First-principles data

HCOOH(a) → COOH(a) + H(a) on Ru(10-15) precovered with 1.2 2,3-dimethylbutadiene/nm² (1.69 nm² cell, dmbd: 2,3-dimethylbutadiene) was studied in RPBE//rev-vdW-DF2, where its reverse activation barrier from the separately adsorbed products equals 1.08 eV.
Within RPBE//rev-vdW-DF2, the dissociation of adsorbed HCOOH into adsorbed CHOH and O on the Ir(111) surface precovered with 1.9 MeCp ligands per nm² (slab cell with a surface area of 1.61 nm²) is found to have a reverse activation barrier from the separately adsorbed products of 0.56 eV.
Within optB88-vdW//rev-vdW-DF2, the dissociation of adsorbed SiH2I2 into adsorbed SiH2I and I on the F-covered, Si-terminated NbSi2(10-12) surface (16.3 F nm⁻²) (slab cell with a surface area of 1.53 nm²) (remark: the same calculation in rev-vdW-DF2 missed its lab check on clean surfaces' barriers; the surface itself rearranges; the layer rearranges into a higher form than its reference, and a lower one may exist; an adsorbed state may be short-lived; the layer has a lower arrangement that the search missed; may include a further rebuilding of the surface; only an estimate, as no saddle converged) is found to have a reverse activation barrier from the separately adsorbed products of 1.54 eV.
Within r2SCAN+rVV10//rev-vdW-DF2, the WSi2(112) surface reaction Si3H8* → SiH3SiH2SiH2* + H* (tetragonal structure, Si-terminated slab, 14.5 at./nm² of preadsorbed Si) (slab cell with a surface area of 1.24 nm²) (remark: the same calculation in rev-vdW-DF2 missed its lab check on clean surfaces' barriers; the surface itself rearranges; an adsorbed state may be short-lived; the barrier may be far too high, as the path may not begin at the reactant's lowest pose; the search may have missed a lower arrangement of the layer) is found to have a reverse activation barrier from the separately adsorbed products of 2.03 eV.
SiH3CH3(ads) → CH3(ads) + SiH3(ads) on CoSi(100) (Co/Si termination, Co precoverage 20.5 nm⁻²) (slab cell with a surface area of 1.17 nm²) was studied in rev-vdW-DF2 (remark: this method missed its lab check on clean surfaces' barriers; an adsorbed state may be short-lived; the path may rise further; only an estimate, as no saddle converged; further bonds break past the saddle), where its reverse activation barrier from the separately adsorbed products equals 0.72 eV.
CH3CHCH2* → CH2CHCH2* + H* on Al/Co-terminated CoAl(110) with 6.6 preadsorbed AlCl per nm² (slab cell with a surface area of 0.91 nm²) was studied in RPBE//rev-vdW-DF2 (remark: an adsorbed state may be short-lived; the layer rearranges into a higher form than its reference, and a lower one may exist), where its reverse activation barrier from the separately adsorbed products equals 1.04 eV.
Within RPBE//rev-vdW-DF2, the reaction CH3* → CH2* + H* on Al-terminated Al3Ti(110) precovered with 8.6 CH3 per nm² (1.4 nm² cell) (remark: the surface itself rearranges; the layer rearranges into a lower form than its reference; an adsorbed state may be short-lived; the layer has a lower arrangement that the search missed; the layer is metastable; only an estimate, as no saddle converged) is found to have a reverse activation barrier from the separately adsorbed products of 1.00 eV.
Within optB88-vdW//rev-vdW-DF2, NiCl2(ad) → NiCl(ad) + Cl(ad) on Ni/Si-terminated NiSi(111) precovered with 5.2 × 10¹⁴ I atoms/cm² (slab cell with a surface area of 1.16 nm²) (remark: the same calculation in rev-vdW-DF2 missed its lab check on clean surfaces' barriers; the layer rearranges into a higher form than its reference, and a lower one may exist; the barrier may be too high, as the path starts above the reactants' lowest state; the saddle has no imaginary mode on a rigid slab; the saddle is mainly another motion than the bond's breaking) is found to have a reverse activation barrier from the separately adsorbed products of 1.05 eV.
Within r2SCAN+rVV10//rev-vdW-DF2, the elementary step AlH(CH3)2* → AlH(CH3)* + CH3* on RhAl(110) (Al/Rh termination) precovered with 3.0 PF3 per nm² (slab cell with a surface area of 1.01 nm²) (remark: the same calculation in rev-vdW-DF2 missed its lab check on clean surfaces' barriers; a bond is so stretched that an adsorbate may be little more than its pieces; the layer rearranges into a higher form than its reference, and a lower one may exist) is found to have a reverse activation barrier from the separately adsorbed products of 0.67 eV.
the elementary step SiH2Cl2* → SiH2Cl* + Cl* on the F-precovered (5.1 per nm²) Si-terminated PtSi(011) surface, axes b < a < c (slab cell with a surface area of 1.58 nm²) was studied in optB88-vdW//rev-vdW-DF2 (remark: the same calculation in rev-vdW-DF2 missed its lab check on clean surfaces' barriers; the surface itself rearranges; the layer rearranges into a higher form than its reference, and a lower one may exist), where its reverse activation barrier from the separately adsorbed products equals 1.05 eV.
Si3H8* + I* → SiH3SiH2SiH2* + HI* on Si-terminated Mo3Si(110) with an I precoverage of 5.9 per nm² (slab cell with a surface area of 1.35 nm²) was studied in r2SCAN+rVV10//rev-vdW-DF2 (remark: the same calculation in rev-vdW-DF2 missed its lab check on clean surfaces' barriers; the layer rearranges into a higher form than its reference, and a lower one may exist), where its reverse activation barrier from the separately adsorbed products equals 1.64 eV.
the elementary step SiH4* + F* ⟶ SiH3* + HF* on F-precovered Rh(111) at 11.9 F per nm² (slab cell with a surface area of 1.01 nm²) was studied in RPBE//rev-vdW-DF2 (remark: an adsorbed state may be short-lived; a lower path, on which other bonds change too, may exist), where its reverse activation barrier from the separately adsorbed products equals 2.93 eV.
Within RPBE//rev-vdW-DF2, the elementary step N2H4* + I* ⟶ NH2NH* + HI* on I-precovered Mo(110) at 5.3 I per nm² (slab cell with a surface area of 1.12 nm²) (remark: the barrier may be too high, as the path starts above the reactants' lowest state) is found to have a reverse activation barrier from the separately adsorbed products of 0.53 eV and an energy of the transition state less that on the clean surface, both relative to the gas of 1.03 eV.
NiCl2* + H* → NiCl* + HCl* on Si-terminated NiSi2(111) with a H precoverage of 7.8 per nm² (slab cell with a surface area of 1.15 nm²) was studied in optB88-vdW//rev-vdW-DF2 (remark: the same calculation in rev-vdW-DF2 missed its lab check on clean surfaces' barriers; an adsorbed state may be short-lived; the layer rearranges into a higher form than its reference, and a lower one may exist), where its reverse activation barrier from the separately adsorbed products equals 0.96 eV.
Within optB88-vdW//rev-vdW-DF2, the surface step HI_ads → H_ads + I_ads on tetragonal MoSi2(112) (Si-terminated) with 6.5 I per nm² preadsorbed (slab cell with a surface area of 1.24 nm²) (remark: the same calculation in rev-vdW-DF2 missed its lab check on clean surfaces' barriers; the surface itself rearranges; the layer rearranges into a lower form than its reference; the layer rearranges into a higher form than its reference, and a lower one may exist; the layer has a lower arrangement that the search missed) is found to have a reverse activation barrier from the separately adsorbed products of 0.83 eV.
the reaction SiH2I2* → SiHI2* + H* on Si-terminated TaSi2(10-12) precovered with 6.5 I per nm² (1.53 nm² cell) was studied in rev-vdW-DF2 (remark: this method missed its lab check on clean surfaces' barriers; the surface itself rearranges; the layer rearranges into a higher form than its reference, and a lower one may exist; the barrier may be far too high, as the path may not begin at the reactant's lowest pose; the search may have missed a lower arrangement of the layer; a lower path, on which other bonds change too, may exist), where its reverse activation barrier from the separately adsorbed products equals 1.49 eV.